Calculated properties

r²SCAN run on L12 Mn3Sb in Pm-3m, (111) surface finished: WF = 4.03 eV
r2SCAN+rVV10 run on (111)-oriented Au2SrSb2 surface in P21/m, No. 11 finished: WF = 4.28 eV
r²SCAN run on Fe2NiB in I-4, (310) surface finished: WF = 4.38 eV
r²SCAN run on (221)-oriented antiperovskite AlCe3N surface finished: WF = 2.90 eV